First-principles data

| crystal | symmetry | theory | result | measured |
|---|---|---|---|---|
| Ge1 La1 Si1 | I-4m2 | r2SCAN meta-GGA | ΔHf -0.70 eV/atom | - |
| CuGaAl | F-43m | r2SCAN meta-GGA | flat-surface solar absorptance 28 %; plasmonic FOM (−Re ε/Im ε) at 250 nm 1.00; reflectivity at 250 nm 62 %; T_vis (daylight, 10 nm thick film) 32 %; reflectance difference between polarizations at 250 nm 0 points; intermediate-to-maximum principal plasma frequency ratio 1 | - |
| C2 La2 N4 O1 | C2/c | r²SCAN+rVV10 | net magnetization 0.00 μ_B/atom | - |
| Al1 Mo1 Si1 | Fdd2 | DFT (PBEsol) | resistivity of a square wire of width 8 nm at 300 K 44.1 μΩ cm | - |
| Ba1 Pt1 Sn3 | I4mm | r2SCAN meta-GGA | flat-surface solar absorptance 42 %; plasmonic FOM (−Re ε/Im ε) at 800 nm 0.00; reflectivity at 800 nm 54 %; T_vis (daylight, 10 nm thick film) 21 %; reflectance difference between polarizations at 800 nm 2 points | - |
| Ge1 In2 O6 Si1 | P312 | r2SCAN meta-GGA | electron effective mass 0.31 mₑ | - |
| Nb1 Si1 Zr1 | Pnma | r2SCAN meta-GGA | flat-surface solar absorptance 44 %; plasmonic FOM (−Re ε/Im ε) at 450 nm 0.00; reflectivity at 450 nm 48 %; reflectance difference between polarizations at 450 nm 4 points | - |
| O4 Sr1 U1 | Pbcm | r2SCAN meta-GGA | net magnetization 0.00 μ_B/atom | - |
| H3 Li3 N2 | Pm | r²SCAN+rVV10 | mean atomic volume 8.0 Å³/atom | - |
| Ag4 K1 Sb2 | R-3m | r2SCAN meta-GGA | density 6.72 g/cm³; signed distance to the hull of all other phases (positive above) 5 meV atom⁻¹; cohesive energy Ec 2.67 eV/atom; density of states at the Fermi energy 0.26 per eV per atom | - |
| O4 Pm1 Ta1 | C2/c | r2SCAN meta-GGA | static k value 19.5 | - |
| Hf1 Li1 Se2 | P-3m1 | r²SCAN+rVV10 | net magnetization 0.00 μ_B/atom | - |
| Li9 Si4 Zn2 | R3m | r²SCAN+rVV10 | net magnetization 0.00 μ_B/atom | - |
| Hg2 Si1 Te4 | I-4 | r2SCAN meta-GGA | r2SCAN electronic dielectric constant 11.37 | - |
| La2 Ru3 U1 | P63/mmc | DFT (PBEsol) | mean atomic volume 20.1 Å³/atom | - |
| N2 Sn1 Sr1 | R-3m | r²SCAN, averaged at 300 K | avg. mh* 0.74 mₑ | - |
| As3 Rb1 Sn3 | Pnma | r²SCAN+rVV10 | theoretical Kane energy parameter of the lowest vertical band-to-band transition 0.01 eV | - |
| Se1 Te1 Ti1 | P3m1 | r2SCAN meta-GGA | density 5.41 g/cm³; cohesive energy Ec 4.23 eV/atom; density of states at the Fermi energy 0.335 per eV per atom | Se1 Te1 Ti1 (CdI2 type, P-3m1): density = 5.79 g/cm³ (X-ray diffraction) |
| Ag2 As1 Cs1 | R-3m | HSE06 with spin-orbit coupling | HSE06 band gap including spin–orbit coupling 0.00 eV | - |
| B4 Ti2 V1 | Imm2 | r2SCAN meta-GGA | ΔHf -1.00 eV/atom | - |
| Al1 Na1 Po2 | I4/mcm | r²SCAN+rVV10 | density 6.28 g/cm³; signed distance to the hull of all other phases (positive above) -32 meV atom⁻¹; cohesive energy Ec 3.02 eV/atom | - |
| LiPH2Se2 | C2/m | r²SCAN+D4 | ΔHf -0.44 eV/atom | - |
| Ba1 N1 Na3 Sr1 | P3m1 | phonons alone in r²SCAN, at 300 K | electron mean free path λ at 300 K (r2SCAN) 22.1 nm | - |
| Mg5 N3 O3 Ta1 | P31m | HSE06 hybrid DFT | theoretical energy gap 3.97 eV | - |